Computed values

GGA-PBE predicts that a P atom occupying a Se lattice site (next to 3 Pt) in HfPtSe4 (P-3m1) (on 1 of 16 sublattice sites) has a density of electronic states g(E) within roughly 0.4 eV on either side of the Fermi level of 0.214 states/eV per atom.
PBE+D3 predicts that a neutral In vacancy defect (site 3 of 5) in In5P4As (Cm) (periodic cell with 30 atoms) (remark: doubtful: the moment doesn't fit the electron count, so bands are partly filled on this k-mesh) has a cell spin magnetic moment of 1.341 μ_B and a maximum site-projected spin moment of 0.178 μ_B.